First-principles data

[HISS] (100) CsHgBrI2 surface (P2_1/m), 7.8 Å film: calculated band gap = 4.00 eV
[PET-OMat-S (machine-learned potential)] HfCo2 (Fd-3m), Mo at the Co position, 1 in 16: substitution energy E_sub = 0.60 eV
[HSE06] K2Al2SeSTe2 (C2): B0 = 25 GPa
[vdW-DF] A15 Mo3Ir, Li at the Ir position, 1 in 8 (remark: doubtful: it includes the strain energy of another functional's geometry): substitution energy E_sub = 1.20 eV
[HSE06] fluorite-type PtSn2 (Fm-3m), W at the Sn position, 1 in 16 (remark: doubtful: it includes the strain energy of another functional's geometry): substitution energy E_sub = 2.73 eV
[EAM (force field)] Co7CuAg2 (Amm2): transverse acoustic velocity vT in polycrystalline form = 2.204 km s⁻¹, ΘD (elastic) = 318.1 K
[PBEsol] delta-MoN (P63mc), Ag substituting for Mo (site 1 of 2), 1 in 16: substitution energy E_sub = 4.40 eV
[HSE06] TaNb2CN2 (P-6m2), Zr at the Nb position (next to 3 C and 3 N), 1 in 16: near-Fermi-level density of states (DOS, window half-width ≈ 0.4 eV) = 0.273 states/eV per atom
[N12] SrCaSi2N2 (P2_1/m): near-Fermi-level density of states (DOS, window half-width ≈ 0.4 eV) = 0.136 states/eV per atom
[r2SCAN] Ti2CrCo (Fm-3m), Mn at the Ti position, 1 in 16 (remark: doubtful): near-Fermi-level density of states (DOS, window half-width ≈ 0.4 eV) = 0.738 states/eV per atom, electron spin polarization in an energy window around EF = -75.40 %, net spin magnetic moment per cell = 3.653 μ_B, largest single-site spin moment (m_max) = 3.458 μ_B
[PBEsol] Sc2Se, (100) film, about 7 Å thick: lattice constant a = 3.520 Å, unit-cell edge length b = 9.354 Å, average nearest-neighbor distance = 2.684 Å, thickness between the outermost atoms = 6.165 Å
[MS0] BaAu2Al3 (C2/m), (110) surface, 8.4 Å film (remark: doubtful: it includes the strain energy of another functional's geometry): surface energy = 0.97 J m-2
[r2SCAN+SOC] TaMo (P4mm), neutral N interstitial, 24-atom cell: near-Fermi-level density of states (DOS, window half-width ≈ 0.4 eV) = 0.524 states/eV per atom
[r2SCAN] SrCaRu2Ge2 (P4mm), neutral Ca-on-Sr antisite, 24-atom cell: average displacement of first-nearest-neighbor atoms away from the defect site = -0.006 Å, maximum host-atom displacement = 0.033 Å
[r2SCAN+D3(BJ)] MgLa2Y (P4mm): near-Fermi-level density of states (DOS, window half-width ≈ 0.2 eV) = 1.218 states/eV per atom, mean Fermi velocity ⟨vF⟩ = 2.972 10⁵ m/s
[mBEEF] Ag2P2O7 (C2/m), neutral O vacancy (site 3 of 3), 33-atom cell: near-Fermi-level density of states (DOS, window half-width ≈ 0.4 eV) = 0.300 states/eV per atom
[r2SCAN] (11-20) ordered Cs1.5Rb1.5Bi surface (P3m1), 16.1 Å film: calculated band gap = 0.16 eV
[rev-vdW-DF2] (100) YCoRuGe2 surface (I-4m2), 4.0 Å film: near-Fermi-level density of states (DOS, window half-width ≈ 0.2 eV) = 0.931 states/eV per atom, electron spin polarization in an energy window around EF = -29.99 %
[OFR2] TiMoSi4 (C2/m), (001) surface, 21.2 Å film: electron work function = 4.26 eV
[GAM] CoPt3Ni2Cu2Al8 (I4mm) (remark: doubtful: it includes the strain energy of another functional's geometry): Co2NiCuAl4–Pt2NiCuAl4 mixing energy (P4mm endmembers as reference) = 8.325 meV atom⁻¹
[r2SCAN] (100) Pd4Sn surface (Fdd2), 9.6 Å film (remark: doubtful: the cells may differ in a second way, such as a distortion that only some of them made, so their differences needn't come from the stated change): surface energy = 1.08 J m-2
[r2SCAN+SOC] CuIn (I4/m), neutral In vacancy, 24-atom cell: near-Fermi-level density of states (DOS, window half-width ≈ 0.4 eV) = 0.378 states/eV per atom
[HSE12] Ti2MnTe6 (P-3m1), neutral Ti-on-Mn antisite, 36-atom cell: net spin magnetic moment per cell = 10.55 μ_B, largest single-site spin moment (m_max) = 4.115 μ_B
[r2SCAN] Co3Ni4Al7 (Pm), neutral Co vacancy (site 2 of 3), 28-atom cell, from the pure elements: ΔEf = 0.92 eV